Within PBE0@PBE, NbTaLi₂O₆ (R3̄) (biaxially strained by -1% in the (0001) plane) is found to have a calculated band gap of 5.52 eV.
Within LDA, GeSi2 (Imma) is found to have a calculated band gap of 0.37 eV.
SnSi5N8 (Pm) was studied in HSE06@PBE, where its calculated band gap equals 4.51 eV.
AlNbB₄ (Pmmm) (+2.4% biaxial strain in (100), no Poisson relaxation) was studied in LDA, where its calculated band gap equals 0.00 eV.
CdMnO2 (R-3m) (at 15 GPa) was studied in PBE, where its calculated band gap equals 0.00 eV.
Within HSE06@PBE, ZnSiN2 (R3m) (-2.25% uniaxial strain along [11-20]) is found to have a calculated band gap of 2.16 eV.
Zr₂BiRbO₆ (P4/mmm) was studied in PBEsol, where its calculated band gap equals 1.92 eV.
NaZnHBr2 (Pmmm) (at 5 GPa) was studied in HSE06@PBE, where its calculated band gap equals 2.59 eV.